r²SCAN+rVV10 predicts that octafluorocyclobutane adsorbed on Si(100)-(2×1), with one H on each dimer atom (intact molecule, surface coverage 0.85 nm^-2) (remark: not checked against measurements) has an Ead (negative values indicate attraction to the surface) of -0.30 eV.
HSE06-D3//r²SCAN+rVV10 predicts that BuSH adsorbed on bare α-MoO3(010) (intact molecule, surface coverage 0.77 nm^-2) (remark: not checked against measurements; the gap nearly closes, so it's sensitive to the cell and method) has an Ead (negative values indicate attraction to the surface) of -0.46 eV.
r²SCAN+rVV10 in VASP gives SiMe3(NMe2) adsorbed on bare GaAs(110) (intact molecule, surface coverage 0.74 nm^-2) (remark: this method missed its lab check) an Ead (negative values indicate attraction to the surface) of -1.07 eV.
optB88-vdW//rev-vdW-DF2 predicts that SiI3OCH(CH2N(CH3)2)(CH3) adsorbed on Si-terminated NiSi2(111) (remark: the same calculation in rev-vdW-DF2 missed its lab check) has an adsorption energy, with more negative values meaning stronger binding of -1.53 eV and a formation energy (against CH4(g), NH3(g), H2O(g), SiH4(g), HI(g) and H2(g)) of -0.08 eV.
ωB97M-V//r²SCAN+rVV10 gives imidazole adsorbed on amorphous SiO2 with 2.1 OSiMe3 and 2.1 OH per nm² (intact molecule, surface coverage 0.69 nm^-2) (remark: not checked against measurements; distant slab atoms move, so it may depend on the cell's size; one small patch, and a learned potential made the glass; the surface is metastable, as it has a lower form) an Ead (negative values indicate attraction to the surface) of -0.87 eV.
r²SCAN+rVV10 predicts that Mo(NtBu)2(NMe2)2 adsorbed on TiN(111), with a full layer of O in the places of the next N (intact molecule, surface coverage 0.68 nm^-2) (remark: not checked against measurements; an idealized termination; a bond of the surface opens) has an Ead (negative values indicate attraction to the surface) of -1.98 eV.
r²SCAN+rVV10 predicts that C2H6 on fluorinated monoclinic ZrO2(-111) with 18.0 F/nm² (intact molecule, surface coverage 0.75 nm^-2) (remark: not checked against measurements; the surface is metastable, as it has a lower form) has an Ead (negative values indicate attraction to the surface) of -0.27 eV.
r²SCAN+rVV10 predicts that GeCl4 adsorbed on Ir(111), with a quarter layer of O in fcc hollows (2×2) (coverage 0.98 per nm², intact) (remark: not checked against measurements; at best metastable, as a reacted form is lower in r2SCAN+rVV10) has an Ead (negative values indicate attraction to the surface) of -0.87 eV.
HSE06-D3//r²SCAN+rVV10 predicts that HfCl4 on clean 4H-SiC(11-20) (intact molecule, surface coverage 0.93 nm^-2) (remark: the same calculation in r2SCAN+rVV10 missed its lab check) has an Ead (negative values indicate attraction to the surface) of -3.49 eV.
ωB97M-V//r²SCAN+rVV10 predicts that AlMe2Cl adsorbed on bare anatase TiO2(001) (intact molecule, surface coverage 0.78 nm^-2) (remark: not checked against measurements; the real surface's reconstruction is left out; counts from the monomer, though the vapour can be largely dimers; at best metastable, as a reacted form is lower in r2SCAN+rVV10) has an Ead (negative values indicate attraction to the surface) of -3.11 eV.
r²SCAN+rVV10 predicts that atomic O adsorbed on GaN(10-10), with one F on each top Ga and one H on each top N (coverage of 1.01 nm⁻²) (remark: not checked against measurements; a bond of the surface opens) has an Ead (negative values indicate attraction to the surface) of -2.20 eV and an adsorption energy referenced to half a gas-phase O2 molecule of 0.63 eV.
rev-vdW-DF2//r²SCAN+rVV10 gives BCl3 on an isolated monolayer of WS2 (intact molecule, surface coverage 0.72 nm^-2) (remark: not checked against measurements) an Ead (negative values indicate attraction to the surface) of -0.34 eV.